Simulation summary

Formula	Case	Method	Remark	ΔBE_initial(Ta 4f7/2) vs. Ta bonded to 5 Cl in TaCl5(g) [eV]
amorphous InGaZnO4 with 6.9 OH groups/nm²	Ta atom (bonded to 5 Cl, and to O of the surface) of intact adsorbed TaCl5, adsorbed at an areal density of 0.86/nm²	r²SCAN ΔSCF on r²SCAN+rVV10 geometries	not checked against measurements; one small patch, and a learned potential made the glass; the surface is metastable, as it has a lower form; at best metastable, as a reacted form is lower; a bond of the surface opens; less sure for a transition metal in a compound	-1.43
OH/H-terminated Si(100)-(2×1) (one of each per dimer, all OH on the same side of the dimer row)	Ta atom (bonded to 5 Cl, and to O of the surface) of intact adsorbed TaCl5, adsorbed at an areal density of 0.85/nm²	r²SCAN ΔSCF on r²SCAN+rVV10 geometries	not checked against measurements; less sure for a transition metal in a compound	-0.63